Simulation summary

[GGA-PBEsol] IrNi2 (I4/mmm), (001) surface, 10.3 Å film: electronic DOS in a window of about ±0.2 eV centered on the Fermi energy = 1.740 states/eV per atom
[MS-PBEl] Ga2Ag3 (0001) surface (#148), 10.7 Å film: electronic DOS in a window of about ±0.2 eV centered on the Fermi energy = 0.280 states/eV per atom
[HISS] LaPdGeN (P4/nmm), (100) surface, 5.9 Å film: electronic DOS in a window of about ±0.2 eV centered on the Fermi energy = 0.374 states/eV per atom
[WC] SnGe3 (#10): electronic DOS in a window of about ±0.2 eV centered on the Fermi energy = 0.071 states/eV per atom
[vdW-DF2] GaIn2As2Sb (10-10) surface (#164), 13.6 Å film: electronic DOS in a window of about ±0.2 eV centered on the Fermi energy = 0.559 states/eV per atom
[BEEF-vdW] V2Ti3N4 (001) surface (#12), 6.2 Å film: electronic DOS in a window of about ±0.2 eV centered on the Fermi energy = 0.798 states/eV per atom
[r²SCAN] K2VBr6 (Fm-3m), (111) surface, 11.7 Å film (remark: doubtful: the run may have ended in a false, metastable or unconverged electronic or spin state): electronic DOS in a window of about ±0.2 eV centered on the Fermi energy = 0.538 states/eV per atom, spin polarization P close to the Fermi level = 99.82 %
[HSE06] VTi (001) surface (#129), 6.4 Å film: electronic DOS in a window of about ±0.2 eV centered on the Fermi energy = 0.739 states/eV per atom